Calculated properties

Task: estimate the transition-state theory with Eckart tunneling on CCSD(T)//ωB97X-D3(BJ) result for the gas-phase addition MoO2F2 + SiH4 → MoH(O)(SiH3O)F2 (remark: not checked against measurements; may be far slower at low pressure; its basis overbinds saddles with such heavy atoms, so the barrier is probably too low).
Answer: log10 of the bimolecular rate constant in cm³/(molecule·s) at 100 °C (high-pressure limit) -24.6, log10 of the bimolecular rate constant in cm³/(molecule·s) at 200 °C (high-pressure limit) -22.2, log10 of the bimolecular rate constant in cm³/(molecule·s) at 300 °C (high-pressure limit) -20.6 and log10 of the bimolecular rate constant in cm³/(molecule·s) at 400 °C (high-pressure limit) -19.4

Q: What does PBE0-D3(BJ) on r²SCAN+rVV10 geometries give for one triplet O2 molecule in F-doped silicon oxide (SiOF) with 7 at.% F (amorphous Si₃₆F₈O₆₈ model) (at one cell's lowest site, centred 3.02 Å from the nearest atom of the undisturbed glass, closest contact O to F 3.02 Å) (remark: not checked against measurements; the glass is a bond-switching model; the search can miss sites where the gas takes an electron or reacts)?
A: The solution energy (relative to the free gas, negative if bound) is -0.21 eV.

Q: What does r²SCAN give for the Si vacancy on Si-terminated B20 RhSi(111) (ideal cut, lowest-energy termination) (remark: not checked against measurements; this ideal face wouldn't be stable in equilibrium)?
A: The attempt frequency (Vineyard) is 6.0 THz and the TS imaginary frequency (magnitude) is 3.0 THz.

Q: What does HISS give for H interstitial in 2:1:1 (In:Ga:Zn) amorphous In-Ga-Zn oxide (mean over samples) (remark: a learned potential made the glass; not checked against measurements; some of its traps are shallow in r2SCAN, and may ionise in a larger cell)?
A: The energy separation E_C − E_T for the +1/-1 transition between the lowest-energy sites of the two charge states is -0.42 eV.

Q: What does harmonic transition-state theory on r²SCAN+rVV10//rev-vdW-DF2 give for splitting of chemisorbed AlBrCl into adsorbed AlBr and a chlorine adatom on Al-terminated Al₃Ti(110) (remark: the same calculation in rev-vdW-DF2 missed its lab check on barriers)?
A: The log10 of the forward rate coefficient in s⁻¹ at 200 °C is 8.1, the log10 of the forward rate coefficient in s⁻¹ at 300 °C is 8.9, the log10 of the forward rate coefficient in s⁻¹ at 400 °C is 9.5 and the log10 of the reverse rate constant in s⁻¹ at 300 °C, per site at unit coverages is 12.0.

Task: estimate the r²SCAN result for an ordered alloy with In on 1 of 16 Si sites in Si [Fd-3m] (neutral Si15In cell of symmetry F-43m).
Answer: average lattice parameter a referred to the host unit cell 5.508 angstrom and volume change per In atom relative to the pure host 12.3 Å3

Q: What does r²SCAN give for an In atom (with a share of the trapped electrons; neighbours O at 2.18, 2.20, 2.26 and 2.36 Å; nearest metal Zn at 2.68 Å; 3.21 Å from the defect) at interstitial H (charge -1; as a hydroxyl; nearest metals Zn at 2.5 Å, Zn at 2.5 Å, Zn at 2.7 Å, In at 2.9 Å and Zn at 3.1 Å) in amorphous In-Zn-O with In:Zn = 1:2 (remark: not checked against measurements; a learned potential made the glass; it may ionize in a larger cell; metals trap two of the electrons, and in HSE06 such forms are almost never as stable as charge +1; includes a lasting rearrangement of the glass; without the cell's charged background, about 0.2 eV higher per unit of positive charge; with the core hole its sign may differ)?
A: The initial-state contribution to the In 1s binding energy shift from the average over In atoms in the defect-free film is 0.35 eV and the change in the atom's initial-state In 1s binding energy on introducing the defect is 0.16 eV.

Q: What does LAK ΔSCF on r²SCAN geometries give for an In atom (neighbours O at 2.10, 2.10, 2.11, 2.14 and 2.23 Å; nearest metal In at 3.09 Å) in amorphous In-Zn-O with In:Zn = 2:1 (defect-free, quenched sample 2) (remark: not checked against measurements; a learned potential made the glass)?
A: The In 3d binding energy relative to the average for indium in the defect-free film is -0.11 eV.

Task: estimate the HSE06 ΔSCF on r²SCAN+rVV10 geometries result for a surface Zn atom (bonded to 3 O, and to O of the adsorbate; 1.3 Å below the adsorbate-free surface's top heavy atom; Zn-O 1.96 to 2.00 Å, Zn-adsorbate O 1.93 Å) beside intact adsorbed acetic acid on hydroxyl-covered wurtzite-type ZnO(0001) bearing 5.6 bridge-bonded OH groups per square nanometer (coverage 0.92 per nm²) (remark: the slab has an unscreened polarization field; the slab's own field lowers the top's lines by roughly 0.2 eV against the substrate's; its calibration, in a metal, may not carry over; at best metastable, as a reacted form is lower; a bond of the surface opens).
Answer: BE(Zn 2p3/2) relative to E_vac of the surface prior to adsorption (single-line experimental calibration) 1023.90 eV

Q: What does PBE0-D3(BJ) give for the gas-phase reaction Mo(PhEt)(CO)3 → Mo(CO)3 + PhEt (PhEt: ethylbenzene)?
A: The shortest Mo-C bond length to the leaving ligand in the reactant is 2.324 angstrom, the longest Mo-C bond length to the leaving ligand in the reactant is 2.358 angstrom, the Σ(Wiberg-Mayer bond orders) to the leaving ligand is 1.43, the net Bader charge on the leaving group in the reactant is -0.18 e and the non-ZPE-corrected dissociation energy to fragments in their unrelaxed geometries is 293 kJ mol⁻¹.

Task: estimate the LAK on r²SCAN geometries result for an O atom (bonded to 3 In and 1 Zn; 3.19 Å from the defect) at an O vacancy (charge 0; the missing O was bonded to 2 In and 2 Zn; nearest metals In at 2.0 Å, In at 2.2 Å, Zn at 2.6 Å, Zn at 3.1 Å and In at 3.7 Å) in In-Ga-Zn oxide (amorphous, 2:1:2 metal atomic ratio) (remark: such values missed their lab check; a learned potential made the glass; it may ionize in a larger cell).
Answer: nuclear quadrupole coupling constant C_Q of ¹⁷O -3.57 MHz

Task: estimate the r²SCAN+rVV10 result for GaCl₃/α-Al₂O₃(0001) (clean surface) (coverage 0.73 per nm², intact).
Answer: surface preparation energy (distortion to the adsorption geometry) 2.21 eV, adsorbate contribution to the deformation energy 3.02 eV, interaction energy of adsorbate and substrate frozen in their adsorbed geometries -9.92 eV, nonlocal correlation contribution to the adsorption energy (dispersion) -0.47 eV, ΔE_ZPE on adsorption 0.05 eV and ω_max of the adsorbate (harmonic) 394 cm^-1

Task: estimate the DFT-LDA result for P42/nmc tetragonal HfO₂, Ca on 3.12% of cation sites, compensating O vacancies on 1.56% of O sites (clamped to the polar phase's (111) plane at +1% biaxial strain, in its own lowest orientation, one quasi-random Hf31CaO63 cell) (remark: the same calculation in r2SCAN+rVV10 missed its lab check; the tetragonal cell is distorted, and is tetragonal only on average).
Answer: ε_r^S (static, mean) 26.8, static permittivity normal to the film at fixed strain, with its fourfold axis at about 55° to the film's normal 25.4, lowest principal static dielectric constant at constant strain 20.7, median principal value of the static relative permittivity tensor, constant strain 27.9 and highest principal static k value at fixed strain 31.9

Q: What does HSE give for an Ag interstitial defect (Agᵢ) in CuAu-I ordered In₀.₅Ga₀.₅As [P4̄m2, no. 115] (an ordered alloy, in the lowest form on its migration path) (remark: a rival form or path lies close; not checked against measurements)?
A: The lowest of the three principal elastic dipole components, charge +1, Fermi level pinned to the VBM (positive = lattice dilation) is 4.0 eV, the middle eigenvalue of the elastic dipole tensor, charge state +1, E_F at the valence band maximum (positive for lattice expansion) is 7.6 eV and the largest principal elastic dipole component, q = +1, Fermi level referenced to and set at the VBM (positive sign for lattice dilation) is 7.6 eV.

Q: What does HSE06 on r²SCAN geometries give for an O atom (bonded to 1 In, 1 Ga and 1 Zn at 1.82 to 2.16 Å) in In-Ga-Zn oxide (amorphous, 1:1:4 metal atomic ratio) (defect-free, quenched sample 3) (remark: such values missed their lab check; a learned potential made the glass; the sign means little, as η is near 1)?
A: The nuclear quadrupole coupling constant C_Q of ¹⁷O is 5.11 MHz.

Q: What does r²SCAN give for a N interstitial defect (Nᵢ) in ordered Hf₀.₅Zr₀.₅O₂ [Pc, no. 7] (polar orthorhombic phase, Hf and Zr in alternate (001) planes, charge -3, on the O site with 2 Zr at 2.04 to 2.16 Å and 1 Hf at 2.13 Å, atom: O with 1 Hf at 2.07 Å, 3 Zr at 2.12 to 2.67 Å, 1 N at 2.32 Å and 5 O at 2.38 to 2.66 Å, part of the defect) (remark: metastable, as the same atoms form a lower defect)?
A: The O Bader charge q (ground state) is -1.26 e.

Q: What does HSE06 on r²SCAN geometries give for an O atom (bonded to 4 Zn; 3.91 Å from the defect) at interstitial H (charge +1; as a hydroxyl; nearest metals Ga at 2.4 Å, Zn at 2.5 Å, Ga at 2.9 Å, In at 3.0 Å and In at 3.0 Å) in In-Ga-Zn oxide (amorphous, 1:3:2 metal atomic ratio) (remark: such values missed their lab check; a learned potential made the glass)?
A: The nuclear quadrupole coupling constant C_Q of ¹⁷O is -1.46 MHz.

Q: What does r²SCAN+rVV10 give for the reaction Hf-O + HBr → Hf-Br + H-O of one molecule with one Hf-O bond in amorphous HfO2 (at one 2.17 Å bond picked for a low transition state, with the attacked Hf bonded to 7 O, and the leaving O to 4 Hf at angles of 101°, 106° and 130° to the bond, in the product) (remark: a learned potential made the glass; other bonds change too; the molecule splits at another bond first; the attacked bond doesn't fully break)?
A: The Hf···O separation of the attacked centre and the leaving atom is 2.10 angstrom, the distance between the attacked Hf and the Br of the molecule is 2.88 angstrom, the distance between the Br of the molecule and the transferred H is 2.54 angstrom and the O(leaving)–H(transferred) distance is 1.00 angstrom.

Q: What does scalar-relativistic Hartree-Fock give for an isolated neutral Na–Kr atom pair (lowest electronic state found, relative to the separate atoms) (remark: not checked against measurements)?
A: The two-body interaction energy at 1.1 Å separation is 54.88 eV, the two-body interaction energy at 1.2 Å separation is 39.83 eV, the two-body interaction energy at 1.3 Å separation is 29.04 eV, the two-body interaction energy at 1.4 Å separation is 21.02 eV, the two-body interaction energy at 1.5 Å separation is 15.08 eV and the two-body interaction energy at 1.6 Å separation is 10.74 eV.

Q: What does r²SCAN ΔSCF give for a W atom (bonded to 2 O at 2.03 to 2.17 Å and 8 W at 2.62 to 3.20 Å; 4.6 Å from the defect's centre; in the electrode's outer plane) at Cl on O's site (1.8 Å into the amorphous Al2O3 from the electrode's outer plane) in a stack of amorphous Al₂O₃ layer between (110)-oriented tungsten electrodes with an additional 6.2 oxygen atoms per square nanometre (remark: atoms' shifts narrowly missed their lab check; one small model of the interface; the stack has a lower, rebuilt form; includes a wider rearrangement of the stack; atoms move off their sites)?
A: The W 4f core-level shift relative to the same atom in the defect-free structure is -0.56 eV.

Task: estimate the r²SCAN result for complex of one Al atom on an Au site and one Au vacancy in AuAl [P2₁/m, no. 11] (cell with β = 92°) (remark: this method missed its lab check on diffusion in compounds; a lower path may exist; the path runs obliquely to this direction).
Answer: E_m across (100) 1.34 eV, activation energy of diffusion, formation plus migration, across (100), stoichiometric crystal at 300 °C 2.79 eV, barrier height from the lowest metastable configuration along the hop across (100) 1.30 eV, E_m across (001) 1.34 eV, activation energy of diffusion, formation plus migration, across (001), stoichiometric crystal at 300 °C 2.79 eV and barrier height from the lowest metastable configuration along the hop across (001) 1.30 eV

Q: What does HSE06 ΔSCF give for an O atom (bonded to 1 H at 0.99 Å, 2 Zn at 2.03 to 2.06 Å and 1 In at 2.23 Å; bonded to the added H; 3.0 Å into the amorphous InGaZnO4 from the interface) at interstitial H (charge +1; 2.2 Å into the amorphous InGaZnO4 from the interface) in a stack of amorphous Al2O3 on amorphous InGaZnO4 (remark: atoms' shifts narrowly missed their lab check; one small model of the interface; includes a wider rearrangement of the stack)?
A: The ΔBE(O 1s) vs. the interior mean of defect-free amorphous InGaZnO₄ is 1.89 eV.

Task: estimate the PBE0-D4//rev-vdW-DF2 result for solid Mo2O2Cl8 (molecular crystal, space group P-1, 1 formula unit per primitive cell) (remark: the same calculation in rev-vdW-DF2 missed its lab check on differences between like compounds; melting and decomposition are ignored).
Answer: log10 vapour pressure (Pa) at -25 °C 0.7, log10 vapour pressure (Pa) at 25 °C 3.1, log10 vapour pressure (Pa) at 75 °C 4.8 and sublimation temperature at 1 Torr vapor pressure 275 K

Q: What does r²SCAN+rVV10 give for gold cluster containing 6 atoms, supported on aluminum(111) (lowest flat-lying form)?
A: The minimum Au–Au distance within the cluster is 2.82 angstrom, the closest contact with a surface Al atom is 2.49 angstrom, the Σm_Hirshfeld over the cluster atoms (spin only) is 0.0 μ_B and the cluster–substrate binding energy excluding the relaxation of the detached cluster (positive = bound) is 11.62 eV.

Q: What does r²SCAN give for Ca-substituted wurtzite ZnO (33.3% cation-site substitution) (stress-free, one quasi-random Zn32Ca16O48 cell) (remark: not checked against measurements)?
A: The static relative permittivity ε_r normal to c at constant strain is 8.35 and the ε_33^S (static) is 10.99.

Q: What does rev-vdW-DF2 give for B in place of one Al atom 2.8 Å below the Al-terminated RuAl(100) surface?
A: The height of the boron atom over the uppermost atoms of the pristine surface is -2.78 angstrom, the distance of B from the ideal lattice position is 0.03 angstrom, the shortest B–Ru distance is 2.48 angstrom, the shortest B–Al distance is 2.75 angstrom, the net Bader charge of B is -0.16 e and the greatest distance moved by a host atom is 0.15 angstrom.

Q: What does ωB97M-V/SMD//B3LYP-D4 give for the aqueous cleavage of the Si-N bond of Si(OH)3-N(SiH3)2 (a cluster model of silicon nitride) by water (helped by ethylenediamine) (3 further explicit waters, etchant at 1 mol/L, associative path) (remark: this method missed its lab check)?
A: The ΔE_elec of the product complex vs. separated reactants is -89.3 kJ mol⁻¹.

Task: estimate the rev-vdW-DF2//r²SCAN+rVV10 result for the reaction RuCp2 → C10H9Ru* + H* (by C-H scission, on the surface's metal atoms; RuCp2 = bis(cyclopentadienyl)ruthenium) at a full inhibitor layer of 3-hexyne (bound by hexyne → C6H9* + ½ H2; 2.8 per nm²), less one molecule per cell, on bare TiN(100) (1.78 nm² cell) (remark: not checked against measurements).
Answer: ΔE_TS (vs. separated reactants) 1.00 eV, E_a from the adsorbed state 1.78 eV, change in transition-state energy due to the inhibitor (inhibited − uninhibited, most favorable site on each) 0.17 eV and reaction energy with the products still adsorbed, referenced to the separated reactants 0.42 eV

Task: estimate the HSE result for Li₃Pb [Fm3̄m, no. 225] (r2SCAN structure).
Answer: ρλ at constant λ 12.8 ×10⁻¹⁶ Ω m²

Task: estimate the transition-state theory on ωB97M-V//r²SCAN+rVV10 result for the reaction Ru(chd)(CO)3 → Ru(chd)(CO)2* + CO (neutral ligand's displacement; chd = 1,3-cyclohexadiene) on β-Si₃N₄(0001) with mixed NH₂ (6.0 per nm²) and NH (6.0 per nm²) termination (1.50 nm² cell) (remark: not checked against measurements; a lower path may exist).
Answer: log10(k/s⁻¹) from the adsorbed state at 100 °C -7.4, log10(k/s⁻¹) from the adsorbed state at 200 °C -3.0, log10(k/s⁻¹) from the adsorbed state at 300 °C -0.1 and log10(k/s⁻¹) from the adsorbed state at 400 °C 1.9

Q: What does r²SCAN+rVV10 give for polar orthorhombic (Pca21) HfO2 with La on 3.12% of the cation sites, Gd on 3.12% of the cation sites and compensating vacancies on 1.56% of the O sites (stress-free, one quasi-random Hf30LaGdO63 cell, lowest unconstrained path found for polarization reversal in 32 formula units) (remark: not checked against measurements)?
A: The polarization reversal barrier is 45.3 meV per formula unit.

Q: What does r²SCAN on r²SCAN+rVV10 geometries give for a surface Rh atom (bonded to 9 Rh, and to 2 C of the adsorbate; 0.2 Å above the adsorbate-free surface's top heavy atom; one of 2 alike) beside reacted MgCp2 (split into C5H5Mg (on Rh) and C5H5 (on Rh)) on clean Rh(111) (coverage 1.01 per nm²) (remark: other products may be lower)?
A: The ground-state QTAIM charge of Rh is 0.06 e and the Rh Bader charge (core-hole state, incl. hole charge) is -0.06 e.